First-principles data

optB86b-vdW predicts that Be₄HfZr [No. 12] has a DOS within ~0.4 eV of EF of 0.640 states/eV per atom.